We ran HSE06 on interstitial H near the polar-face SiO<sub>2</sub>/4H-SiC interfaces, model 3 (1.7 Å into the 4H-SiC from interface 1, the Si face, (0001), of 4H-SiC against SiO2, bonded to 1 C at charge +1, bonded to 3 Si at charge -1) (remark: one site in one model) and found that its net spin moment (charge state +1) is 0.00 μB, its length of the H atom's shortest bond, to C (charge state +1) is 1.114 Å and its intrinsic atomic orbital (IAO) charge of the H atom (charge state +1) is 0.12 e.